With r²SCAN, we obtain for Y<sub>5</sub>Sc<sub>4</sub>Ga<sub>4</sub> in I4/m a mean atomic spin moment of scandium including its induced spin density of 0.12 Bohr magnetons.